DFT results

[r2SCAN] substitutional P on the Ru site in amorphous Ru80P20, unweighted average over sites (remark: not checked against measurements; a learned potential made the glass; some hops differ from the host atom's; sites were chosen for an easy hop of the host's atom): defect-pair binding energy with a neighbouring V_Ru (positive: attractive, negative: repulsive) = 0.16 eV
[RPBE on r²SCAN geometries] substitutional Mg on the Ru site in amorphous Ru50Zr50, unweighted average over sites (remark: not checked against measurements; a learned potential made the glass; some hops differ from the host atom's; sites were chosen for an easy hop of the host's atom): defect-pair binding energy with a neighbouring V_Ru (positive: attractive, negative: repulsive) = -0.10 eV
[RPBE on r²SCAN geometries] substitutional Sb on the Ru site in amorphous Ru37Ta37N26, unweighted average over sites (remark: not checked against measurements; a learned potential made the glass; only 1 site gave a value; sites were chosen for an easy hop of the host's atom): defect-pair binding energy with a neighbouring V_Ru (positive: attractive, negative: repulsive) = -0.04 eV
[PBEsol on r²SCAN geometries] substitutional Zn on the Ru site in amorphous Ru50Ti50, unweighted average over sites (remark: not checked against measurements; a learned potential made the glass; sites were chosen for an easy hop of the host's atom): defect-pair binding energy with a neighbouring V_Ru (positive: attractive, negative: repulsive) = -0.14 eV, migration barrier into a neighboring Ru vacancy = 0.38 eV